First-principles data

Within LAK, ordered In₀.₇₅Al₀.₂₅As [Cc, no. 9] (remark: doubtful: it includes the strain energy of another functional's geometry) is found to have a total energy with respect to the Cm configuration with 42% unlike-atom pairs of -0.180 meV per atom.
Within GFN1-xTB (tight binding), In4AsP3 [Cm] (Cm order with 46% unlike pairs) is found to have a total energy with respect to the Cm configuration with 42% unlike-atom pairs of -1.679 meV per atom.